Compound; Space group; System; Method; Remark; Result
step Mo(CH2CHCH2)4* + O* → Mo(CH2CHCH2)3* + CH2CH(CH2)O* on Mo(110) with a preadsorbed O coverage of 9.1 nm⁻²; -; supercell area of 1.75 nm²; optB88-vdW//rev-vdW-DF2; "the same calculation in rev-vdW-DF2 missed its lab check on clean surfaces' barriers; the barrier may be far too high, as the path may not begin at the reactant's lowest pose; the path's real top is probably higher; only an estimate, as no saddle converged"; ΔE‡ from the separately adsorbed reactants 2.72 eV
gaseous SnF3(NH2); -; name: amidotrifluorotin; G0W0@ωB97X-D3(BJ)//ωB97X-D3(BJ); not checked against measurements; "ionization energy of occupied level 8, counted from the highest, degenerate levels grouped 18.9 eV; ionization energy of occupied level 9, counted from the highest, degenerate levels grouped 28.0 eV; ionization energy of occupied level 10, counted from the highest, degenerate levels grouped 36.3 eV"
C_O-H complex near the a-Al2O3/a-InGaZn4O7 interface; -; within non-crystalline InGaZn4O7, 1.9 Å from interface no. 1; DFT-HSE06; "one site in one model; includes a wider rearrangement of the stack; the passivant doesn't stay bonded at the defect; not checked against measurements"; "detachment energy of hydrogen as a free atom, with the charge state staying at +4 1.31 eV; detachment energy of hydrogen as a free atom, with the charge state staying at 0 3.76 eV"
monoclinic HfO2; P21/c; silicon atom occupying a hafnium lattice site next to a tungsten atom occupying a hafnium lattice site, charge 0, spin 1, about C1 symmetry, nucleus: O with 1 W at 2.03 Å and 2 Hf at 2.03 to 2.12 Å, 2.03 Å from the atom with the most spin; DD-PBE0 on HSE06 geometries; -; "¹⁷O isotropic hyperfine coupling constant 2.02 MHz; axial component of the ¹⁷O hyperfine tensor, (A∥ − A_iso)/2 -2.64 MHz; ¹⁷O quadrupole coupling constant -2.97 MHz; spin density integrated over the atom's Voronoi cell 0.077 electrons"
clean Si-Co-Si trilayer-terminated CoSi2(111); -; In atom (bonded to 3 C, and to Co of the surface) of intact adsorbed InMe3, surface coverage 0.91 nm⁻²; PBEsol ΔSCF on r2SCAN+rVV10 geometries; "its lab check passed, but had no case like this; its calibration, in a metal, may not carry over; at best metastable, as a reacted form is lower"; In 3d5/2 binding energy (referenced to the Fermi level, calibrated to one measured line) 442.52 eV
(01-12) face of α-AlF3 after addition of one AlF3 formula unit; -; reaction Al(THF)* + THF(g) → Al(THF)2* at the added Al atom (originally bonded to 5 F), 1.92 nm² supercell; r2SCAN+rVV10; "not checked against measurements; a state may be metastable"; ΔE_uptake of the ligand -1.63 eV
(101)-oriented alpha-cristobalite SiO2 with 4.9 Q3 Si-OH surface sites per nm²; -; band of the bend of OH bonded to Ru (one mode per cell) at the reacting site after the step O-Ru(C5H5)* + H2O → O-Ru(OH)* + CpH (earlier: RuCp2 binds at O-H and loses Cp as CpH), 1.6 nm² surface cell; r2SCAN+rVV10; "not checked against measurements; the product may have lower forms"; absolute IR intensity A per cell (E-field perpendicular to the surface) 52 km/mol
Al3YN4; Cm; platinum atom occupying an yttrium lattice site, chemically ordered alloy; r2SCAN with HSE06 band edges; "spin-orbit coupling matters here, and is left out; less sure for a partly filled d or f shell; the host's gap may be too narrow"; "trap level E_t − E_v (−/2−) 2.99 eV; trap depth E_c − E_t (−/2−) 0.72 eV"
amorphous oxide of Ga and Zn in the atomic ratio 2:1; -; "Zn atom (with a share of the trapped electrons; neighbours O at 1.99, 2.00 and 2.06 Å; nearest metal Ga at 2.56 Å; 4.32 Å from the defect) at interstitial H (charge -1; as a hydroxyl; nearest metals Ga at 2.4 Å, Ga at 2.4 Å, Ga at 2.7 Å, Zn at 2.8 Å and Ga at 3.1 Å)"; r2SCAN ΔSCF; "not checked against measurements; a learned potential made the glass; metals trap two of the electrons; includes a lasting rearrangement of the glass; without the cell's charged background, about 0.2 eV higher per unit of positive charge"; Zn 2p core-level binding energy shift relative to the Zn average in the defect-free film -0.34 eV
amorphous In-Ga-Zn oxide (In:Ga:Zn = 3:1:1); -; "In atom (bonded to 5 O; to 6 O without the defect; 2.36 Å from the defect) at an O vacancy (charge 0; the missing O was bonded to 2 In and 2 Zn; nearest metals Zn at 1.4 Å, Zn at 1.5 Å, In at 2.4 Å, In at 2.6 Å and Zn at 3.6 Å)"; DFT-r2SCAN; "such values missed their lab check, which had only other elements; a learned potential made the glass"; "¹¹⁵In C_Q -221 MHz; EFG asymmetry parameter η 0.86"
TiN; Fm-3m; open-type step running in the [11-2] direction on the (111) facet with titanium termination, (243) vicinal surface, unreconstructed, single-layer step, terrace 8.9 Å, lowest-energy edge termination in PBEsol at midway chemical potentials, lowest-coordinated atom Ti with 3 neighbours, nonstoichiometric with +1 N per period w.r.t. bulk and terraces; DFT-PBEsol; "the same calculation in r2SCAN+rVV10 missed its lab check; the unreconstructed terrace may be unstable against steps"; "step formation energy per period at chemical potentials midway between the elemental limits -945 meV; step line energy at the midpoint of the chemical potential range bounded by the pure elements -183.2 meV/Å; step energy per repeat unit under Ti-rich conditions (Δμ_Ti = 0 relative to elemental Ti) 998 meV; step energy per repeat unit under N-rich conditions (Δμ_N = 0 relative to elemental N) -2888 meV"
Al3InP4; P-43m; gold atom occupying an aluminum lattice site, alloy with ordered site occupancies, growth conditions best suited to forming the defect, μ_Au − μ_Au(elemental) = -0.06 eV, μ_Al − μ_Al(elemental) = -1.24 eV; r2SCAN with HSE06 band edges; not checked against measurements; "E_form at the VBM (q = +2) 1.38 eV; E_form at the VBM (q = +1) 1.46 eV; E_form at the VBM (q = 0) 1.89 eV; E_form at the VBM (q = -1) 2.92 eV; E_form at the VBM (q = -2) 4.45 eV; midgap formation energy 1.71 eV"
BSG (Si30B8O72, B:Si = 4:15); -; one NH3 molecule, at one cell's bottleneck, in a ring of 8 Si, 2 B and 10 O atoms, centred 2.02 Å from the nearest atom of the undisturbed glass, closest contact H to O 2.28 Å; r2SCAN+rVV10; the glass is a bond-switching model; "length of the diffusive jump over the energy barrier 3.0 angstrom; maximum net displacement of a glass atom in the jump over the barrier 0.4 angstrom; single-jump E_a from the less stable side (coarser settings) 0.49 eV; E_TS − E(deeper site) for that single hop at coarser settings 1.02 eV"
the gas-phase protolysis SiH2ClF + HF → SiH2F2 + HCl; -; -; transition-state theory with Eckart tunneling on CCSD(T)//ωB97X-D3(BJ); the same calculation in ωB97M-V missed its lab check on rates; "log₁₀ of the rate coefficient in cm³ molecule⁻¹ s⁻¹ at 100 °C in the high-pressure limit -27.5; log₁₀ of the rate coefficient in cm³ molecule⁻¹ s⁻¹ at 200 °C in the high-pressure limit -24.4; log₁₀ of the rate coefficient in cm³ molecule⁻¹ s⁻¹ at 300 °C in the high-pressure limit -22.4; log₁₀ of the rate coefficient in cm³ molecule⁻¹ s⁻¹ at 400 °C in the high-pressure limit -20.9"
rutile TiO2; -; technetium atom occupying a titanium lattice site, M_tot = 3 μ_B at q = 0, M_tot = 2 μ_B at q = -1; DD-r2SCAN; "depends on the cell's size; the host also self-traps holes; from an extrapolated curve; such barriers missed their lab check, and real ones can be far lower"; Marcus barrier for valence-band hole capture by the -1 charge state 1.50 eV
alpha-CaF2; -; strontium atom occupying a calcium lattice site; r2SCAN with HSE06 band edges; -; sole stable charge state 0.00 e